crystal  space group  system  functional  result
Cr2 Mn1 O5  Cc, monoclinic  -  r2SCAN+U  volume 9.8 Å³/atom
H7 Li2 Nb1  I4/mmm, tetragonal  -  r²SCAN  energy of formation -0.22 eV/atom
K2S3  Cmc21  -  r2SCAN+rVV10  net moment 0.00 μB/atom
Fe1 Mn2 Na3 Sb3  Cmme, orthorhombic  -  r²SCAN  net moment 0.00 μB/atom
Au2TaI2F5  P-1  -  r2SCAN+rVV10  volume 22.5 Å³/atom
Cl2 K1 Mg2 P1  P-3m1, trigonal  -  r2SCAN+rVV10  energy of formation -1.61 eV/atom
Fe2 O7 Se2  P-1, triclinic  -  the learned potential PET-OMATPES, at its own relaxed structure and not DFT's  volume in a learned potential, at its own relaxed structure 16.63 Å³ per atom; formation energy in a learned potential, at its own relaxed structures -1.086 eV per atom; energy above rivals in a learned potential, at its own relaxed structures 62 meV per atom
Pd4 Si4 Sr1  P4_2/nmc, tetragonal  -  r²SCAN  net moment 0.00 μB/atom
Mo2 Na1 O4  P2/m, monoclinic  -  r2SCAN+U  volume 13.5 Å³/atom
Cl6 Rb2 Se1  Fm-3m, cubic  -  r²SCAN  net moment 0.00 μB/atom
H1 Sc1 Te1  P-6m2, hexagonal  -  r2SCAN+rVV10  density 5.82 g/cm³; energy above competing phases -10 meV/atom; cohesive energy 4.11 eV/atom
Au1 K1 S2  Cmcm, orthorhombic  -  r²SCAN  volume 31.1 Å³/atom
Mo2Ir3B4  Cmmm  no spin  r²SCAN  shear modulus 121 GPa; Young's modulus 322 GPa
Ni1 Si1 Th1  I4_1md, tetragonal  (110) slab, treated as non-magnetic  r²SCAN  surface energy 1.60 J/m2
Na2PtBr6  P-31m  -  r2SCAN+rVV10  density 4.48 g/cm³; cohesive energy 2.89 eV/atom
KSbSe2  P-1  -  HSEsol  energy of formation -0.75 eV/atom